DFT results

L12 ZnPt$_3$ by LAK -> density of states within about 0.4 eV of the Fermi level 0.765 states/eV per atom
IrRu [P-6m2, hexagonal] by PBEsol -> density of states within about 0.4 eV of the Fermi level 0.925 states/eV per atom
Zr$_5$HfN$_6$ [P-6m2, hexagonal], neutral vacant Zr site (Va$_{Zr}$) (site 1 of 3), 36 atoms per supercell by optB88-vdW -> density of states within about 0.4 eV of the Fermi level 0.272 states/eV per atom
NbSiC2 [P3m1], neutral Nb vacancy (site 1 of 2), 32-atom cell by MS2 -> density of states within about 0.4 eV of the Fermi level 0.231 states/eV per atom
MoTaS$_4$ [P-6m2, hexagonal], Nb replacing Mo (Nb$_{Mo}$), substituted fraction x = 1/4 by optB88-vdW (remark: doubtful) -> density of states within about 0.4 eV of the Fermi level 0.458 states/eV per atom
tetragonal tungsten disilicide [I4/mmm, tetragonal] by LDA -> density of states within about 0.4 eV of the Fermi level 0.142 states/eV per atom
NbTiB$_4$ [P6/mmm, hexagonal] by PBE -> density of states within about 0.4 eV of the Fermi level 0.250 states/eV per atom
Hf$_3$C$_2$N [I4/mmm, tetragonal], neutral vacant Hf site (Va$_{Hf}$) (next to 5 C and 1 N), 30 atoms per supercell by r2SCAN -> density of states within about 0.4 eV of the Fermi level 0.213 states/eV per atom
TaSiC$_2$ [P3m1, trigonal], In replacing Ta (In$_{Ta}$) (site 2 of 4), 25% In-doped by LAK -> density of states within about 0.4 eV of the Fermi level 0.223 states/eV per atom
B2 RuTi [Pm-3m, cubic] by r2SCAN -> density of states within about 0.4 eV of the Fermi level 0.247 states/eV per atom
layered TiLiO$_2$ by PBEsol -> density of states within about 0.4 eV of the Fermi level 0.396 states/eV per atom
tetragonal cesium superoxide [I4/mmm, tetragonal], Ba replacing Cs (Ba$_{Cs}$), substituted fraction x = 1/8 by PBE (remark: doubtful) -> density of states within about 0.4 eV of the Fermi level 1.186 states/eV per atom
AlB2-type tantalum diboride [P6/mmm, hexagonal] by LAK -> density of states within about 0.4 eV of the Fermi level 0.300 states/eV per atom
GaAuO$_2$ [P6$_3$/mmc, hexagonal], Zn replacing Ga (Zn$_{Ga}$), 25% Zn-doped by WC -> density of states within about 0.4 eV of the Fermi level 0.260 states/eV per atom
WN (tungsten mononitride) [P6$_3$mc, hexagonal] by PBE -> density of states within about 0.4 eV of the Fermi level 0.652 states/eV per atom
Sn$_2$GeSi [P3m1, trigonal] by PBE -> density of states within about 0.4 eV of the Fermi level 0.138 states/eV per atom